| Compound | Space group | Case | Functional | V/N [Å3/atom] |
|---|---|---|---|---|
| hexagonal MgCdZnSe₃ | P6₃mc | at 1.5 GPa | PBEsol+U | 24.7 |